Computed values

Formula, Space group, System, Method, Remark, Defect formation energy [eV]
MoN, P6₃/mmc, "neutral Mo vacancy (V_Mo) (site 2 of 2), 32-atom cell, Mo-rich", GGA-PBE, doubtful: it includes the strain energy of another functional's geometry, -0.3
Ga4Se3S, P3m1, "neutral Se vacancy (site 3 of 3), under -2.4% of biaxial strain in the (0001) plane, 32-atom cell, from the pure elements", PBE+D4, doubtful: it includes the strain energy of another functional's geometry, 2.6
GaInSSe, P3m1, "neutral In vacancy (V_In) (next to 1 In and 3 S), 48-atom cell, from the pure elements", LDA, doubtful: it includes the strain energy of another functional's geometry, 2.7
2H-SiC, -, "neutral Si vacancy (V_Si), 36-atom cell, C-rich", r²SCAN, -, 7.2
In₄P₂AsSb, Pmm2, "neutral As on the P site (As_P), 32-atom cell, from the pure elements", PET-OMAD-S (machine-learned potential), -, 0.0
ordered W₀.₅Mo₀.₅O₃, P4cc, "neutral O vacancy (V_O) (next to 1 W), 32-atom cell, from the pure elements", PW91, doubtful: it includes the strain energy of another functional's geometry, 2.8
Nb2RuPt, P4/mmm, "neutral Ru-on-Nb antisite, 32-atom cell, from the pure elements", PET-OMAD-S (machine-learned potential), -, 0.1
CdPbTe₂, R3̄m, "neutral Pb self-interstitial (Pbᵢ), 28-atom cell, from the pure elements", PET-OMAD-S (machine-learned potential), -, 1.0
Au2ZnSiO4, P-3m1, "neutral Zn vacancy, 32-atom cell, from the pure elements", GGA-PBE, -, 4.7
NbTa₅N₆, Pm, "neutral N vacancy (V_N) (site 6 of 6), 24-atom cell, from the pure elements", rev-vdW-DF2, doubtful: it includes the strain energy of another functional's geometry, 3.8
galena (PbS), Fm-3m, "neutral S-on-Pb antisite, 32-atom cell, S-rich", optB86b-vdW, doubtful: it includes the strain energy of another functional's geometry, 1.5
Mo₄S₃Se₄Te, Pm, "neutral S vacancy (V_S) (site 3 of 3), 24-atom cell, from the pure elements", r²SCAN+D3(BJ), -, 3.7